We ran r2SCAN on the (10-1) surface of NaCuO2 (C2/m) and found that its ionisation energy is 5.58 eV.
We ran r2SCAN on the (110) surface of Fe2TiSi (Fm-3m) (no spin) and found that its work function is 4.42 eV.
We ran derived from diffusion Monte Carlo on cohesion (with LDA's fixed nodes) and from the RPA on formation and cohesion (on r2SCAN's orbitals) on Sr3P4 (Fdd2) and found that its amount by which the random phase approximation underestimates the cohesive energy is 0.03 eV per atom.
We ran r2SCAN on the chalcopyrite CdSiAs2 (103) surface and found that its surface energy is 0.76 J/m^2.